First-principles data

1. SrMg4Ga2 in #65: r²SCAN+SOC DOS within ~0.2 eV of EF 0.391 states/eV per atom
2. HgZn3STe3 in #156, (11-20) slab, 8.5 Å film: GGA-PBEsol surface energy σ 0.1 J/m2